First-principles data

CoCuAl [F-43m]
functional: EAM (force field)
Voigt–Reuss–Hill shear modulus: 4.52 GPa
isotropic Young's modulus in the Voigt–Reuss–Hill (VRH) scheme: 13.38 GPa
C11: 126.8 GPa
C12: 106.6 GPa
C44: 2.45 GPa
polycrystalline Poisson's ratio ν (Hill average): 0.480

brookite (TiO2), +1.5% biaxial strain in the (001) plane, other dimensions held
functional: DFT-r2SCAN
average electron effective mass: 1.64 m₀
experiment: unstrained TiO2 (anatase, I41/amd): electron mass 1 m_e (single crystal)